Simulation summary

- H-terminated 4H-SiC(000-1), one H per top C atom, etch step (*Si)3CH + O(g) → (*Si)3C• + OH(g) (O• taking H), lateral cell area of 0.98 nm²: r2SCAN+rVV10 (remark: this method missed its lab check on barriers; its electronic state is in doubt; on the hexagonally stacked one of this polytype's two terraces; semilocal DFT tends to lower or remove radicals' barriers) reverse barrier (from the adsorbed products) 0.41 eV, overall barrier (largest rise from any state to a later one, desorption included) 0.42 eV
- hydroxylated anatase TiO2(001) with 4.7 terminal OH/nm², reaction O-Ti(OiPr)3* + H2O → O-Ti(OH)(OiPr)2* + iPrOH (co-reactant's ligand exchange; following O-H* + Ti(OiPr)4 → O-Ti(OiPr)3* + iPrOH; the grafted Ti is bonded to one O and one OH of the surface), 1.28 nm² slab cell: HSE06-D3(BJ)//r2SCAN+rVV10 (remark: r2SCAN+rVV10 missed its lab check on barriers; a higher saddle may lie on the way; a lower path may exist; other bonds change too; the saddle covers only a later part of the step; the saddle covers only part of the step) reverse barrier (from the adsorbed products) 0.06 eV
- clean Si(001)-(2×1) apart from the reaction site, reaction CH3* + H* → CH4(g) (recombinative desorption) at facing atoms of two dimer rows (Ge-CH3 and Ge-H), 2.36 nm² slab cell: rev-vdW-DF2//r2SCAN+rVV10 (remark: r2SCAN+rVV10 missed its lab check on barriers; a bare dimer is flat rather than buckled in some state; a state with two lone dangling bonds may have a lower, spin-polarized form; its electronic state is in doubt) reverse barrier (from the adsorbed products) 0.99 eV
- a Ga dangling bond (backed by three N) near the interface of SiO2 on the polar faces of Al0.25Ga0.75N, 0.6 Å into the Al0.25Ga0.75N from interface 1, the metal face, (0001), of Al0.25Ga0.75N against SiO2, total charge 0, reaction: among the atoms of Ga• + HF, a step that breaks F-H and forms Al-F and O-H: r2SCAN (remark: one path at one site in one model; a more direct path may be much lower; an end point may not be fully relaxed; a doubtful saddle; no saddle lies above both ends; more than one step, with one saddle converged; the path dips below its end; not checked against measurements) reverse barrier 1.08 eV
- bare Al(111), reaction WF6 → WF5* + F* (dissociative adsorption), 1.10 nm² cell: r2SCAN+rVV10 (remark: this method missed its lab check on barriers; a higher saddle may lie on the way; the saddle covers only a later part of the step; the saddle covers only part of the step) reverse barrier 0.17 eV
- Mo(110) with 3.6 O/nm² on the terrace, etch step *MoO2 + *O → MoO3(g) (the Mo is an adatom, and takes O from the terrace), lateral cell area of 1.12 nm²: RPBE//r2SCAN+rVV10 (remark: not checked against measurements; a lower path may exist; its electronic state is in doubt) reverse barrier (from the adsorbed products) 0.31 eV
- vacant O site near the boundary between a nitrided SiO2 film and the polar faces of the 4H polytype of SiC, 0.6 Å into the amorphous SiO2 from interface 2, the C face, (000-1), of 4H-SiC against nitrided SiO2, total charge 0, reaction: Si-C + H2 → Si-H + H-C: r2SCAN+rVV10 (remark: one path at one site in one model; may include a change elsewhere in the stack; not checked against measurements) reverse barrier 2.34 eV
- pristine NiO(100) surface, ligand transfer O* + SOCl2 → O-SOCl* + Cl*, which hands Cl to a top Ni atom (originally bonded to 5 O), lateral cell area of 1.38 nm²: r2SCAN+rVV10 (remark: not checked against measurements; a higher saddle may lie on the way; the saddle covers only a later part of the step; the saddle covers only part of the step; the saddle may be that of another motion) reverse barrier 0.11 eV
- NH2/NH-terminated β-Si3N4(0001) (6.0 NH2/nm², 6.0 NH/nm²), etch step (*N)SiF3 + Cl2(g) → *NCl + SiClF3(g) (Cl2 breaking the last Si-N back bond; once the site has reacted with 2 HF; the site also has a dative bond), periodic slab with a lateral area of 1.50 nm²: RPBE//r2SCAN+rVV10 (remark: r2SCAN+rVV10 missed its lab check on barriers; a higher saddle may lie on the way; a lower path may exist; other bonds change too; the by-product is still bonded; the reference surface relaxed to a lower form) reverse barrier (from the adsorbed products) 1.29 eV
- V_O near an interface of the Al-doped HfO2/SiO2/Si(001) stack, 2.3 Å into the amorphous SiO2 from interface 2, the first interface of SiO2 with HfO2, total charge 0, reaction: Si-Si + H2 → Si-H + H-Si: HISS (remark: one path at one site in one model; an end point may not be fully relaxed; not checked against measurements) reverse barrier 3.06 eV
- α-cristobalite SiO2 cut along the (101) plane and hydroxylated to 4.9 Q³ Si–OH groups per nm², etch step (*O)SiF3 + HF(g) + NH3(g) → *OH + NH3(g) + SiF4(g) (HF breaking the last Si-O back bond, with NH3 as the proton's relay), periodic slab with a lateral area of 1.63 nm²: r2SCAN+rVV10 (remark: this method missed its lab check on barriers; a barrierless path may exist; a higher saddle may lie on the way; a lower path may exist; the saddle covers only a later part of the step; the saddle covers only part of the step) reverse barrier (from an intermediate) 0.42 eV
- pristine InP(110) surface, etch step *InCl + HCl(g) → *InCl-Cl + H (on 1 P), where Cl is shared with In (HCl splitting its H-Cl bond; once the site has reacted with 1 HCl), lateral cell area of 1.47 nm²: rev-vdW-DF2//r2SCAN+rVV10 (remark: not checked against measurements; a higher saddle may lie on the way; the product is barely a minimum; the saddle covers only a later part of the step; the saddle covers only part of the step) reverse barrier 0.01 eV